First-principles data

With DD-PBE0 on HSE06 geometries, we obtain for Li on Ga's site next to S on N's site in wurtzite GaN [P63mc] (charge 0, spin 1/2, about Cs symmetry, nucleus: Ga with 4 N at 1.94 to 1.96 Å, 3.51 Å from the atom with the most spin, mean of 2 alike) a ⁶⁹Ga quadrupole coupling constant of 3.84 MHz and an atomic spin population (Voronoi partitioning) of -0.001 electrons.